Simulation summary

With hybrid DFT (HSE06), we obtain for ordered TiSi0.5Ge0.5 [P2/m, monoclinic] a transverse elastic wave velocity in the polycrystal of 2.825 km s⁻¹ and a Debye temperature ΘD from the average sound velocity of 381.9 K. With DFT (PBEsol), we obtain for Cs2SnP2 [Ibam] a transverse elastic wave velocity in the polycrystal of 1.285 km s⁻¹ and a Debye temperature ΘD from the average sound velocity of 130.0 K. With DFT (PBEsol), we obtain for Na2Fe2OS2 [I4/mmm, tetragonal] a transverse elastic wave velocity in the polycrystal of 2.907 km s⁻¹ and a Debye temperature ΘD from the average sound velocity of 387.1 K. Calculations on FeGa2Al6 [P-62m, hexagonal] with DFT (PBEsol) yield a transverse elastic wave velocity in the polycrystal of 3.338 km s⁻¹ and a Debye temperature ΘD from the average sound velocity of 444.9 K. Calculations on Cu4SiGeTe6 [Cm] with SevenNet-0 (machine-learned potential) yield a transverse elastic wave velocity in the polycrystal of 1.217 km s⁻¹ and a Debye temperature ΘD from the average sound velocity of 137.0 K. With PET-OMat-S (machine-learned potential), we obtain for IrPtAg2Cu6 [Pm, monoclinic] a transverse elastic wave velocity in the polycrystal of 2.114 km s⁻¹ and a Debye temperature ΘD from the average sound velocity of 294.4 K. Calculations on ZrNbAlC [P-3m1, trigonal] with DFT (PBEsol) yield a transverse elastic wave velocity in the polycrystal of 4.297 km s⁻¹ and a Debye temperature ΘD from the average sound velocity of 565.8 K. With DFT (PBEsol), we obtain for K2CdTe2 [Ibam, orthorhombic] a transverse elastic wave velocity in the polycrystal of 1.266 km s⁻¹ and a Debye temperature ΘD from the average sound velocity of 126.6 K. With DFT (PBEsol), we obtain for Be4SeO3 [P-43m, cubic] a transverse elastic wave velocity in the polycrystal of 5.236 km s⁻¹ and a Debye temperature ΘD from the average sound velocity of 826.8 K. Calculations on TiTaCoAl5 [P4/mmm] with DFT (PBEsol) (remark: not the ground state) yield a transverse elastic wave velocity in the polycrystal of 3.628 km s⁻¹ and a Debye temperature ΘD from the average sound velocity of 485.0 K. Calculations on CsKLi2ZrTe4 [P2] with DFT (PBEsol) yield a transverse elastic wave velocity in the polycrystal of 1.368 km s⁻¹ and a Debye temperature ΘD from the average sound velocity of 138.3 K. Calculations on ScCoIr2B2 [Cccm, orthorhombic] with DFT (PBEsol) yield a transverse elastic wave velocity in the polycrystal of 3.271 km s⁻¹ and a Debye temperature ΘD from the average sound velocity of 476.2 K. With DFT (PBEsol), we obtain for HfTiTe4 [Imm2] a transverse elastic wave velocity in the polycrystal of 1.912 km s⁻¹ and a Debye temperature ΘD from the average sound velocity of 207.5 K. With DFT (PBEsol), we obtain for Sr2OIBr [Ima2] a transverse elastic wave velocity in the polycrystal of 1.420 km s⁻¹ and a Debye temperature ΘD from the average sound velocity of 155.0 K. Calculations on Pd9MgZn2 [P-3m1, trigonal] with PET-MAD-S 1.6 (machine-learned potential) yield a transverse elastic wave velocity in the polycrystal of 1.937 km s⁻¹ and a Debye temperature ΘD from the average sound velocity of 265.6 K. With DFT (PBEsol), we obtain for InBPAs [Pmm2, orthorhombic] a transverse elastic wave velocity in the polycrystal of 2.887 km s⁻¹ and a Debye temperature ΘD from the average sound velocity of 361.5 K.